DFT results

- bare β-Mo2N(001), reaction MoO2Cl2 → MoO2Cl* + Cl*, 1.44 nm² supercell, gas pressure 10 Pa: transition-state theory on optB88-vdW//r2SCAN+rVV10 (remark: r2SCAN+rVV10 missed its lab check on sticking probabilities; its electronic state is in doubt; r2SCAN+rVV10's magnetism here may be an artefact; the product can fall back, so it assumes a further step that takes 1 s; the slab has a lower form) log₁₀ of the net reaction rate per surface site (s⁻¹) at 150 °C, side reactions ignored -3.2, log₁₀ of the net reaction rate per surface site (s⁻¹) at 250 °C, side reactions ignored -2.5, log₁₀ of the net reaction rate per surface site (s⁻¹) at 350 °C, side reactions ignored -2.0, log₁₀ of the net reaction rate per surface site (s⁻¹) at 450 °C, side reactions ignored -1.6
- a-SiO2 slab with 4.1 surface OH per nm², reaction Mo(MeCp)(CO)2(NO) → Mo(MeCp)(CO)(NO)* + CO (Mo(MeCp)(CO)2(NO) = dicarbonyl(methylcyclopentadienyl)(nitrosyl)molybdenum) at a full inhibitor layer of bis(dimethylamino)dimethylsilane (bound by SiMe2(NMe2)2 + H* → SiC4H12N* + C2H7N; 2.1 per nm²), less one molecule per cell,, 1.45 nm² supercell, gas pressure 10 Pa: transition-state theory on HSE06-D3(BJ)//r2SCAN+rVV10 (remark: not checked against measurements; one patch of a glass that a learned potential made; the reference layer relaxed to a lower form; the slab has a lower form; with estimated vibrations) log₁₀ of the net reaction rate per surface site (s⁻¹) at 150 °C, side reactions ignored -17.8, log₁₀ of the net reaction rate per surface site (s⁻¹) at 250 °C, side reactions ignored -14.8, log₁₀ of the net reaction rate per surface site (s⁻¹) at 350 °C, side reactions ignored -12.7
- bare NiSi(010), in the setting Pnma, whose b is the shortest axis, reaction Ru(EtCp)2 → C14H17Ru* + H* (by C-H scission; Ru(EtCp)2 = bis(ethylcyclopentadienyl)ruthenium) at a full inhibitor layer of aniline (bound by aniline → C6H6N* + H*; 2.7 per nm²), less one molecule per cell,, 1.13 nm² cell, gas at 10 Pa: transition-state theory on rev-vdW-DF2//r2SCAN+rVV10 (remark: not checked against measurements; assumes that the H is carried off; crowded by its periodic images; the slab has a lower form; with estimated vibrations) log₁₀ of the net reaction rate per surface site (s⁻¹) at 150 °C, side reactions ignored -2.7, log₁₀ of the net reaction rate per surface site (s⁻¹) at 250 °C, side reactions ignored -2.4, log₁₀ of the net reaction rate per surface site (s⁻¹) at 350 °C, side reactions ignored -2.2
- amorphous MoO3 surface bearing 4.1 OH groups per square nanometer, a model of the native oxide on Mo metal, reaction C2H3O2* + H2O → AcOH + OH* at a full inhibitor layer of acetic acid (bound by AcOH + OH* → C2H3O2* + H2O; 4.1 per nm²), 1.46 nm² supercell, gas pressure 10 Pa: transition-state theory on r2SCAN+rVV10 (remark: this method missed its lab check on layers' densities and losses; an upper limit; from a constrained structure, not a true saddle; one patch of a glass that a learned potential made; the loss may only thin the layer; with estimated vibrations) log₁₀ of the net reaction rate per surface site (s⁻¹) at 150 °C, side reactions ignored 0.8, log₁₀ of the net reaction rate per surface site (s⁻¹) at 250 °C, side reactions ignored 1.3, log₁₀ of the net reaction rate per surface site (s⁻¹) at 350 °C, side reactions ignored 1.6, log₁₀ of the net reaction rate per surface site (s⁻¹) at 450 °C, side reactions ignored 1.9
- Ge(100)-(2×1):H with one H per dimer atom, reaction PH2(tBu) → PH(tBu)* + H* (PH2(tBu) = (tert-butyl)phosphine), 1.28 nm² supercell, gas pressure 10 Pa: transition-state theory on HSE06-D3(BJ)//r2SCAN+rVV10 (remark: r2SCAN+rVV10 missed its lab check on sticking probabilities; the product can fall back, so it assumes a further step that takes 1 s) log₁₀ of the net reaction rate per surface site (s⁻¹) at 150 °C, side reactions ignored -8.4, log₁₀ of the net reaction rate per surface site (s⁻¹) at 250 °C, side reactions ignored -8.9, log₁₀ of the net reaction rate per surface site (s⁻¹) at 350 °C, side reactions ignored -9.6, log₁₀ of the net reaction rate per surface site (s⁻¹) at 450 °C, side reactions ignored -10.1
- clean tungsten (110) surface, reaction Mo(C6H6)2 → Mo(C6H6)* + C6H6* at a full inhibitor layer of butanethiol (bound by BuSH → C4H9S* + ½ H2; 6.1 per nm²), 1.48 nm² supercell, gas pressure 10 Pa: transition-state theory on optB88-vdW//r2SCAN+rVV10 (remark: not checked against measurements; a structure isn't fully relaxed; from a constrained structure, not a true saddle; the final products' energy is unknown; the inhibitors move aside, over an unknown barrier; with estimated vibrations) log₁₀ of the net reaction rate per surface site (s⁻¹) at 150 °C, side reactions ignored -103.1, log₁₀ of the net reaction rate per surface site (s⁻¹) at 250 °C, side reactions ignored -83.7, log₁₀ of the net reaction rate per surface site (s⁻¹) at 350 °C, side reactions ignored -70.5
- a-Ta2O5 slab with 4.7 surface OH per nm², reaction Ru(PhEt)(Et-chd) → RuC8H12* + C8H10* (and then C8H10 leaves to the gas; Ru(PhEt)(Et-chd) = (1-ethyl-1,4-cyclohexadiene)(ethylbenzene)ruthenium), 1.27 nm² supercell, gas pressure 10 Pa: transition-state theory on rev-vdW-DF2//r2SCAN+rVV10 (remark: this method missed its lab check on sticking probabilities; a lower path may exist; an upper limit; crowded by its periodic images; one patch of a glass that a learned potential made; the saddle may be that of another motion; the slab has a lower form) log₁₀ of the net reaction rate per surface site (s⁻¹) at 150 °C, side reactions ignored -7.5, log₁₀ of the net reaction rate per surface site (s⁻¹) at 250 °C, side reactions ignored -6.3, log₁₀ of the net reaction rate per surface site (s⁻¹) at 350 °C, side reactions ignored -5.4, log₁₀ of the net reaction rate per surface site (s⁻¹) at 450 °C, side reactions ignored -4.8
- (0001)-oriented wurtzite ZnO with a hydroxyl-terminated surface carrying 5.6 bridged OH groups/nm², reaction C4H9S* → C4H8 + SH* at a full inhibitor layer of butanethiol (bound by BuSH + OH* → C4H9S* + H2O; 5.5 per nm²), in-plane cell area 1.44 nm²: transition-state theory on HSE06-D3(BJ)//r2SCAN+rVV10 (remark: r2SCAN+rVV10 missed its lab check on layers' densities and losses; the polar slab has an unscreened field) log₁₀ of the net reaction rate per surface site (s⁻¹) at 150 °C, side reactions ignored -19.1, log₁₀ of the net reaction rate per surface site (s⁻¹) at 250 °C, side reactions ignored -12.8, log₁₀ of the net reaction rate per surface site (s⁻¹) at 350 °C, side reactions ignored -8.5, log₁₀ of the net reaction rate per surface site (s⁻¹) at 450 °C, side reactions ignored -5.3
- amorphous HfO2 with 6.7 OH per nm², reaction [C4H9S]* + Hf(NO3)4 → NO3* + [C4H9S]Hf(NO3)3 at a full inhibitor layer of butanethiol (bound by BuSH + OH* → C4H9S* + H2O; 3.3 per nm²), less one molecule per cell,, 1.19 nm² cell, gas at 10 Pa: transition-state theory on rev-vdW-DF2//r2SCAN+rVV10 (remark: not checked against measurements; no saddle was found; one patch of a glass that a learned potential made; the products lie above the transition state; with estimated vibrations) log₁₀ of the net reaction rate per surface site (s⁻¹) at 150 °C, side reactions ignored -5.8, log₁₀ of the net reaction rate per surface site (s⁻¹) at 250 °C, side reactions ignored -2.9, log₁₀ of the net reaction rate per surface site (s⁻¹) at 350 °C, side reactions ignored -1.6
- bare c-TaN(100) (distorted), reaction Ta(NMe2)5 → Ta(NMe2)4* + NMe2* (Ta(NMe2)5 = pentakis(dimethylamido)tantalum) at a full inhibitor layer of aniline (bound by aniline → C6H6N* + ½ H2; 3.9 per nm²), 1.54 nm² supercell, gas pressure 10 Pa: transition-state theory on r2SCAN+rVV10 (remark: not checked against measurements; a structure isn't fully relaxed; from a constrained structure, not a true saddle; its electronic state is in doubt; the final products' energy is unknown; the ideal slab's distortion is peculiar to this cell; with estimated vibrations) log₁₀ of the net reaction rate per surface site (s⁻¹) at 150 °C, side reactions ignored -76.2, log₁₀ of the net reaction rate per surface site (s⁻¹) at 250 °C, side reactions ignored -62.7, log₁₀ of the net reaction rate per surface site (s⁻¹) at 350 °C, side reactions ignored -53.5
- hydroxylated hexagonal La2O3(0001) slab with a surface OH concentration of 10.0 nm⁻², reaction Hf(NMe2)4 → Hf(NMe2)3* + NMe2* (Hf(NMe2)4 = tetrakis(dimethylamido)hafnium), 1.20 nm² supercell, gas pressure 10 Pa: transition-state theory on rev-vdW-DF2//r2SCAN+rVV10 (remark: this method missed its lab check on sticking probabilities; a lower path may exist; includes a rearrangement of the surface; the product can fall back, so it assumes a further step that takes 1 s; the slab has a lower form; the surface has many forms, and lower ones may exist; with estimated vibrations) log₁₀ of the net reaction rate per surface site (s⁻¹) at 150 °C, side reactions ignored -7.5, log₁₀ of the net reaction rate per surface site (s⁻¹) at 250 °C, side reactions ignored -10.1, log₁₀ of the net reaction rate per surface site (s⁻¹) at 350 °C, side reactions ignored -11.8, log₁₀ of the net reaction rate per surface site (s⁻¹) at 450 °C, side reactions ignored -13.1
- clean molybdenum (110) surface, reaction MoO2Cl2 → MoOCl2* + O* at a full inhibitor layer of 1,3-diisopropylimidazol-2-ylidene (bound by IiPr → C9H15N2* + ½ H2; 2.0 per nm²), 1.54 nm² supercell, gas pressure 10 Pa: transition-state theory on rev-vdW-DF2//r2SCAN+rVV10 (remark: not checked against measurements; from a constrained structure, not a true saddle; its electronic state is in doubt; other bonds change too; the adsorbed precursor is ionized, so this holds only at about one per cell; the inhibitors move aside, over an unknown barrier; the product can fall back, so it assumes a further step that takes 1 s; the reference layer relaxed to a lower form; the top may be a constrained point on the way into the layer; with estimated vibrations) log₁₀ of the net reaction rate per surface site (s⁻¹) at 250 °C, side reactions ignored 4.2